Simulation summary

According to r2SCAN+rVV10, SiH3(NiPr2) adsorbed on bare NiAl(110) (coverage 1.08 per nm², intact) (remark: partly dissociated, with a bond stretched by over 18%) has a shortest interfacial Si-Ni bond, adsorbate Si to substrate Ni of 2.28 Å, a shortest interfacial H-Ni bond, adsorbate H to substrate Ni of 1.53 Å, a largest change in Si-H bond length on adsorption of 0.276 Å, a largest change in Si-N bond length on adsorption of 0.032 Å and a largest change in C-N bond length on adsorption of 0.019 Å.
At the rev-vdW-DF2 level, SiF on Ni-terminated δ-Ni$_2$Si(100), axes b < a < c shows a nearest-neighbour Si_ads–Ni_surf distance of 2.34 Å, a shortest bond between an Si atom of the adsorbate and an Si atom of the surface of 2.46 Å and a r(F–Si) within the adsorbate of 1.61 Å.